With DFT-r2SCAN, we obtain for a (100)-oriented AgZn$_{2}$BO$_{4}$ surface [I$\bar{4}$2m] (thickness t = 9.5 Å) an ionization potential of 6.56 eV.
With mTASK, we obtain for a (010)-oriented Cs$_{2}$PdS$_{2}$ surface [Immm] (thickness t = 11.0 Å) an ionization potential of 3.38 eV.
With DFT-r2SCAN, we obtain for a (110)-oriented PbSn$_{2}$SSe$_{2}$ surface [I4/mmm] (thickness t = 11.8 Å) an ionization potential of 4.12 eV.
Calculations on the (100) surface of RbKCaH4 [I4mm] (4.4 Å film) with HSE12s yield an ionization potential of 4.79 eV.
Calculations on a freestanding sheet of In$_{2}$PbF$_{4}$ [I4/mmm] (4 layers thick) with HISS+SOC yield an ionization potential of 4.88 eV.
With HLE17, we obtain for a freestanding sheet of bismuth selenide bromide (BiSeBr) [P3m1] (4 layers thick) (remark: doubtful) an ionization potential of 6.27 eV.
With HSE12, we obtain for a (010)-oriented Y$_{2}$ScAlO$_{6}$ surface [P2$_{1}$/c] (thickness t = 11.1 Å) an ionization potential of 7.35 eV.
With DFT-r2SCAN, we obtain for the (100) surface of SrZnO2 [Pnma] (11.6 Å film) an ionization potential of 5.13 eV.
With r2SCAN+D4, we obtain for a freestanding sheet of LaAt$_{3}$ [Cmcm] (1-layer slab) an ionization potential of 5.75 eV.
With TASK, we obtain for a (11$\bar{2}$0)-oriented ordered Mg$_{0.5}$Cd$_{0.5}$S surface [R3m] (thickness t = 10.2 Å) an ionization potential of 6.32 eV.
Calculations on a (110)-oriented Sn$_{3}$Se$_{4}$ surface [C2/m] (thickness t = 3.8 Å) with DFT-HSE06 yield an ionization potential of 5.46 eV.
Calculations on a (100)-oriented NaAgIn$_{2}$Te$_{4}$ surface [I$\bar{4}$2m] (thickness t = 9.6 Å) with DFT-PBEsol yield an ionization potential of 4.63 eV.
With r2SCAN+D3(BJ), we obtain for a (101)-oriented BaMgAsH surface [P4/nmm] (thickness t = 11.9 Å) an ionization potential of 4.81 eV.
Calculations on a (001)-oriented Sr$_{2}$TaN$_{3}$ surface [C2/c] (thickness t = 12.5 Å) with DFT-HSE06 yield an ionization potential of 4.57 eV.
With HISS, we obtain for a (100)-oriented surface of lead tetroxide (Pb$_{3}$O$_{4}$) [Pbam] (thickness t = 17.0 Å) an ionization potential of 6.94 eV.
With DFT-PBEsol, we obtain for a (010)-oriented ScWN$_{3}$ surface [P2$_{1}$/m] (thickness t = 5.2 Å) an ionization potential of 4.25 eV.
Calculations on a Se$_{P}$ center in a sheet of CaPS$_{3}$ (1 of 6 replaced) with DFT-HSE06 (remark: doubtful: the cell's symmetry or starting geometry may have kept it from a lower structure) yield an ionization potential of 6.40 eV.
With r2SCAN+D3(BJ), we obtain for a freestanding sheet of BiSbSeTe$_{2}$ [Cm] (1-layer slab) an ionization potential of 5.23 eV.
With LAK, we obtain for a (100)-oriented Al$_{2}$BAs$_{3}$ surface [Imm2] (thickness t = 11.2 Å) an ionization potential of 5.46 eV.
Calculations on the (010) surface of KNaC2 [Pnma] (5.4 Å film) with DFT-r2SCAN yield an ionization potential of 4.29 eV.
With DFT-PBEsol, we obtain for a (11$\bar{2}$0)-oriented Cs$_{2}$Rb$_{2}$HgBi$_{2}$ surface [R$\bar{3}$m] (thickness t = 9.5 Å) an ionization potential of 2.84 eV.
Calculations on a (100) film of CsCdAs (about 9 Å thick (on the ordered crystal's own axes), with Sb for the outermost As) with HISS yield an ionization potential of 3.30 eV.
With DFT-r2SCAN, we obtain for the (110) surface of AuAlS2 [P2/c] (15.7 Å film) an ionization potential of 6.44 eV.
Calculations on a (010)-oriented surface of calcium metaniobate (CaNb$_{2}$O$_{6}$) [C2/m] (thickness t = 3.8 Å) with DFT-r2SCAN yield an ionization potential of 7.46 eV.